DFT results

Within PW91, the (100) surface of HfTiSi2 in Pmn21 (7.4 Å film) (remark: doubtful: it includes the strain energy of another functional's geometry) is found to have a surface energy of 1.84 J m⁻².
the Al$_3$N$_2$As(100) surface in Imm2 (8.2 Å thick layer) was studied in r²SCAN+SOC (remark: doubtful: it includes the strain energy of another functional's geometry), where its surface energy equals 0.99 J m⁻².